r2SCAN ΔSCF on r2SCAN+rVV10 geometries run on bare bixbyite Y2O3(111), surface Y atom (bonded to 5 O, and to O of the adsorbate; 1.0 Å below the adsorbate-free surface's top heavy atom; one of 3 alike) beside reacted acetic acid (split into C2H3O2 (on Y) and H (on O)), coverage 0.52 per nm² (remark: its lab check passed, but had no case like this; other products may be lower; less sure for a transition metal in a compound) finished: Y 3d5/2 core-level shift with respect to the substrate line = 0.28 eV, Y 3d5/2 BE shift from the substrate line (initial-state part only) = 0.18 eV, final-state term of ΔEB(Y 3d5/2) relative to the substrate peak = 0.10 eV